Computed values

crystal, space group, system, theory, result
Nb2Pd3Se8, "Pbam, No. 55", -, optB88-vdW, volume 23 Å³/atom
Pb2ScTaO6, P4/mmm, on the lattice of Ba2ScTaO6, HSE03, calculated smallest direct gap 3.001 eV